Simulation summary

Within PBEsol, the Ba-Sc-Zn compound BaScZn₄ in Pmmm, No. 47 is found to have an elastic Debye temperature of 252.0 K. Within r2SCAN, the Sr-Pd compound Sr₂Pd₃ in Immm, No. 71 is found to have an elastic Debye temperature of 221.1 K.